transition-state theory on rev-vdW-DF2//r2SCAN+rVV10 (no better than guessing on published processes) run on bare Mo(110) surface versus an amorphous Si3N4 surface with 4.3 NH2 per nm² and 4.3 NH per nm², initial uptake of MoO2Br2 after the inhibitor bis(dimethylamino)dimethylsilane (100 Pa; a full layer wherever it stays), precursor at 10 Pa (remark: this method missed its lab check on sticking probabilities; first steps on ideal surfaces, not a film's selectivity; one patch of a glass that a learned potential made; the slab has a lower form; this approach missed its lab check on selectivity; uptake on Mo(110) is rough) finished: lg of the substrate-to-substrate uptake rate ratio, Mo(110) divided by Si3N4, T = 250 °C = 0.0, lg of the substrate-to-substrate uptake rate ratio, Mo(110) divided by Si3N4, T = 400 °C = 0.0, lg of the substrate-to-substrate uptake rate ratio, Mo(110) divided by Si3N4, T = 550 °C = -0.1